DFT results

CaCu2In (space group Pmma, orthorhombic) by DFT-r2SCAN → σ_abs/V for a small spherical nanoparticle in water at λ = 400–700 nm 25 μm²/μm³, σ_abs/V for a small spherical nanoparticle in water at λ = 700–1350 nm 4.2 μm²/μm³